Q: What does r²SCAN give for an O atom (bonded to 2 In and 1 Ga; 3.26 Å from the defect) at interstitial H (charge -1; as a hydroxyl; nearest metals Zn at 2.5 Å, In at 2.7 Å, Ga at 2.9 Å, In at 3.0 Å and In at 3.0 Å) in amorphous InGaZnO4 (cooled at 270 K/ps) (remark: such values missed their lab check; a learned potential made the glass; it may ionize in a larger cell; metals trap two of the electrons, and in HSE06 such forms are almost never as stable as charge +1)?
A: The ¹⁷O quadrupole coupling C_Q (eQV_zz/h) is 4.08 MHz and the quadrupolar asymmetry parameter ηQ is 0.45.